Calculated properties

DFT-r2SCAN predicts that a substitutional In atom paired with a H interstitial in Si-I (charge 0, C1 but nearly Cs symmetry, local vibrational mode: the 2nd highest of 2) (remark: less sure, as it changed much in a smaller cell) has an isotope shift of the harmonic wavenumber (³⁰Si in place of ²⁸Si at a Si 1.49 Å from the defect's H) of -2.7 cm-1.
HSE06 on r2SCAN geometries gives an In atom (neighbours O at 2.05, 2.15, 2.16, 2.21 and 2.39 Å; nearest metal Zn at 2.93 Å; 2.14 Å from the defect) at an O vacancy (charge +1; the missing O was bonded to 3 In and 1 Ga; nearest metals In at 2.0 Å, In at 2.1 Å, In at 2.4 Å, Ga at 2.4 Å and Ga at 2.9 Å) in amorphous form of InGaZnO4 (remark: a learned potential made the glass; this form is never the stable one in HSE06) a net s spin on the atom (in its PAW sphere) of 0.015 electrons, a net p spin on the atom (in its PAW sphere) of 0.015 electrons and a net d spin on the atom (in its PAW sphere) of 0.009 electrons.
B2GP-PLYP-D3(BJ)//ωB97X-D3(BJ) predicts that the gas-phase ion-pair formation e⁻ + Ir(Me-amd)(cod) → Ir(cod)⁺ + Me-amd⁻ + e⁻ (Me-amd: N,N'-dimethylacetamidinato, cod: 1,5-cyclooctadiene) (remark: not checked against measurements) has a thermochemical threshold energy at 0 K of 9.09 eV.
DFT-HSE06 predicts that O substituting for N in c-BN (ground-state structure at each charge state q) (remark: not checked against measurements) has a lowest principal value of the elastic dipole (positive if it expands the crystal) (charge -1, Fermi level at the valence band top) of 3.5 eV, a middle principal value of the elastic dipole (positive if it expands the crystal) (charge -1, Fermi level at the valence band top) of 13.7 eV and a highest principal value of the elastic dipole (positive if it expands the crystal) (charge -1, Fermi level at the valence band top) of 17.9 eV.
r2SCAN+rVV10 gives the reaction O-H* + WF6 → O-WF5* + HF (first ligand exchange) on hydroxylated α-Al2O3(0001), with 15.3 bridging OH per nm² (1.37 nm² cell) a length of the new W-O bond in the product of 1.78 Å.
rev-vdW-DF2 predicts that P2(a) → 2 P(a), NiSi(111), Ni/Si termination has a P-P distance in the transition state (breaking bond) of 3.05 Å, a magnitude of the transition state's imaginary frequency (rigid slab) of 74 cm-1, a net Bader charge on the adsorbate in the transition state of -1.42 e and a zero-point correction to the forward barrier of -0.01 eV.
PBE0-D3(BJ) predicts that the gas-phase reaction Ti(MeCp)(OMe)3 → Ti(MeCp)(OMe)2 + OMe has a Ti-O distance to the leaving ligand in the reactant of 1.834 Å, a total Wiberg-Mayer bond order to the leaving ligand of 0.89, a relaxed force constant of the bond that breaks of 306 N/m, a Bader charge on the leaving ligand in the reactant of -0.59 e and an electronic dissociation energy to unrelaxed fragments of 402 kJ/mol.
binary-encounter-Bethe (BEB) theory on Hartree-Fock orbitals with an ωB97M-V threshold predicts that gaseous Ge2H4 (name: digermene) (remark: not checked against measurements) has an electron-impact ionization rate coefficient (Maxwellian electrons, kT = 2 eV) of 8.8e-16 m³/s, an electron-impact ionization rate coefficient (Maxwellian electrons, kT = 3 eV) of 4.9e-15 m³/s, an electron-impact ionization rate coefficient (Maxwellian electrons, kT = 5 eV) of 2.3e-14 m³/s and an electron-impact ionization rate coefficient (Maxwellian electrons, kT = 10 eV) of 9e-14 m³/s.
DFT-PBEsol predicts that layered hexagonal Ga0.75Sc0.25N alloyed with Gd (8.33% of the cation sublattice), flat layers imposed (no applied stress, one SQS realization with cell contents Ga32Sc12Gd4N48) (remark: the same calculation in HSE06 missed its lab check; 4f levels left out) has a theoretical band gap (counting any defect levels) of 1.36 eV.
DD-RSH-CAM predicts that a B interstitial in Al7InN8 [Cm] (alloy with ordered site occupancies) (remark: a lower state may be missing; this method missed its lab check) has a highest stable charge of 3 e and a lowest stable charge of -1 e.
one-shot HSE06 on r2SCAN+rVV10 orbitals and geometries predicts that an unsupported (111) nanosheet comprising 4 cationic layers of orthorhombic Pca21-ZrO2 (polar direction c, 46 Å² surface cell with 1 H⁺ attached to the negative face and 1 OH⁻ to the positive face) (remark: not checked against measurements; sensitive to the arrangement of H) has a change in ionisation energy from the bare film (from the bulk band edge, mean of both faces) of -0.72 eV.
CCSD(T)//PBE0-D3(BJ) predicts that the gas-phase reaction HfCl3(OH) → HfCl2(OH) + Cl (remark: not checked against measurements) has a bond dissociation enthalpy at 298 K of 505.2 kJ/mol.